Computed values

compound & space group & system & theory & remark & result \\
\hline
orthorhombic TiCuAl & Imma & In_Al, on 1 of 12 sublattice sites & DFT-PBEsol & doubtful: it relaxed to a cell whose proportions differ from the given one's by over 8% & substitution energy 1.02 eV \\
Pb8Bi4IBr3 & R-3m & - & DFT (r2SCAN) & - & mean density of states in a window of roughly ±0.4 eV centred on EF 0.057 states/eV per atom; ΔH_mix relative to Pb2BiI (R-3m) and Pb2BiBr (R-3m) 4.056 meV atom⁻¹ \\